formula & space group & theory & result & measured \\
\hline
SbAsTa₂O₈ & P1, No. 1 & PET-OMat-S (machine-learned potential) & volume 13.7 Å³ per atom & - \\
Sc₂InGaN₄ & Cmmm, No. 65 & SevenNet-0 (machine-learned potential) & bulk modulus 204 GPa & - \\
Hg₂Zn₆S₇Se & P3m1, No. 156 & SevenNet-0 (machine-learned potential) & volume 22.2 Å³ per atom & - \\
rock-salt SiC & - & GGA-PBEsol & energy of formation 0.38 eV per atom & SiC (phase not stated): formation enthalpy -65.3 kJ/mol (298 K, marked uncertain) \\